Computed values

At the DFT-HSE06 level, a Ga vacancy near the interface of Al2SiO5 on GaN(0001) (0.8 Å into the GaN from interface 1, the Ga face, (0001), of GaN against Al2SiO5, at a site bonded to 3 N + 1 O) (remark: one site in one model; a metastable level; a broken-symmetry spin state; this method missed its lab check; includes rebonding) shows an E_T,vert(+1→0) − E_V(GaN) of 2.99 eV, a Franck-Condon relaxation energy in charge state 0 after the vertical transition from +1 of 1.58 eV and a configuration coordinate displacement ΔQ for the +1/0 transition of 11.5 amu^½ Å.
At the DFT-HSE06 level, a Ga vacancy near the interface of pseudomorphic Al0.25Ga0.75N on GaN(0001) (1.0 Å into the GaN from interface 1, the Ga face, (0001), of GaN against Al0.25Ga0.75N, at a site bonded to 4 N) (remark: one site in one model; this method missed its lab check) shows an E_T,vert(-1→-2) − E_V(GaN) of 2.41 eV, a Franck-Condon relaxation energy in charge state -2 after the vertical transition from -1 of 0.60 eV, an E_T,vert(-2→-1) − E_V(GaN) of 1.28 eV, a Franck-Condon relaxation energy in charge state -1 after the vertical transition from -2 of 0.54 eV and a configuration coordinate displacement ΔQ for the -1/-2 transition of 1.8 amu^½ Å.